{"compound": "O8 Ta3 W1", "space_group": "Pmmm, #47", "system": "+1.6% uniaxial strain along [100], other dimensions held", "method": "LAK", "density of states within about 0.4 eV of the Fermi level [states/eV per atom]": 0.422}